DFT results

* Ge impurity at the (11-24) symmetric tilt boundary with [1-100] tilt axis in hexagonal close-packed Ru, area per solute atom of 0.65 nm²: r²SCAN (remark: not checked against measurements; the host has moments that may be an artifact) solute segregation energy at the fracture surface, lowest-energy site of both surfaces, relative to a substitutional site in bulk Ru (negative means attraction to the surface) -2.61 eV
* Al at the coincidence interface of Ru(0001) with O-terminated α-quartz SiO2(0001), one solute atom per 0.82 nm², matched at 13:4 surface cells, rotated by 13.9°, SiO2 strained by -0.9% and -0.9%: r²SCAN (remark: not checked against measurements; an idealized interface, with no sites tried inside the SiO2; may depend strongly on the coverage; the fracture surfaces are metastable; the bare oxygen-rich face may have a lower form) free-surface segregation energy of a solute from a substitutional site in bulk Ru to the Ru fracture surface (negative if bound) -1.03 eV